Computed values

* reduced-density amorphous InGaZnO4 (ρ = 5.53 g cm⁻³), Ga atom (bonded to 5 O; to 4 O without the defect; 2.43 Å from the defect) at interstitial H (charge -1; as a hydroxyl; nearest metals Ga at 2.4 Å, Zn at 2.5 Å, Zn at 2.5 Å, Zn at 2.9 Å and Ga at 3.1 Å): LAK on r²SCAN geometries (remark: such values missed their lab check; a learned potential made the glass; it may ionize in a larger cell; metals trap two of the electrons, and in HSE06 such forms are almost never as stable as charge +1; includes a lasting rearrangement of the glass) quadrupole coupling C_Q of ⁷¹Ga 18.8 MHz